DFT results

Calculations on BaPdSc2O6 (C2/m, No. 12) with r2SCAN meta-GGA yield a density ρ of 4.54 g cm⁻³, an energy relative to competing phases of 81 meV per atom and an E_coh of 5.80 eV per atom. Calculations on Ti2CN4 (P3) with r2SCAN+rVV10 yield an atomic volume of 12.3 A^3/atom. With r2SCAN meta-GGA, we obtain for the (11-2) surface plane of Y2CrZrO6 (P21/c, No. 14) a surface formation energy of 1.11 J/m2. Calculations on Fe4CoAl5 (P4/m) (double counting: fixed, bands: r2scan, kelvin: 600) with r2SCAN+DMFT at 600 K with a fixed double counting, paramagnetic yield a calculated paramagnetic-phase band gap from dynamical mean-field theory of 0.0 eV, a max. long-lived local moment mz (DMFT, PM phase) of 0.87 μ_B and a maximum DMFT instantaneous local moment √⟨m_z²⟩ of 1.79 μ_B. With DFT (PBEsol), we obtain for the (116) surface plane of YFe2B2 (I4/mmm, No. 139) a surface formation energy of 2.38 J/m2. Calculations on Ni2O(PO4) (I41/amd, No. 141) with r2SCAN+U yield an atomic volume of 10.4 A^3/atom. Calculations on Hf2Mn4Al3C3 (Cmcm) with r2SCAN meta-GGA yield a maximum atomic magnetic moment μ_max of 2.22 μ_B, a saturation magnetization of 0.00 T, a magnitude of the spin polarisation P at the Fermi energy of 0.00 % and an energy gain of the FM state over the most stable alternative spin configuration of -42 meV per magnetic atom. Calculations on the (10-11) surface plane of Zr2Nb3Fe7 (P-3m1, No. 164) with DFT (PBEsol) yield a surface formation energy of 2.79 J/m2.